Calculated properties

Q: What does r2SCAN give for CaCuNiTe3 in P21/m?
A: The density is 6.01 g cm⁻³, the energy relative to competing phases is 72 meV per atom, the cohesion energy is 3.59 eV atom⁻¹ and the electronic DOS g(E_F) is 0.36 per eV per atom.

Task: estimate the r2SCAN result for SrAlO2F in #159.
Answer: total magnetic moment per atom 0.0 μB per atom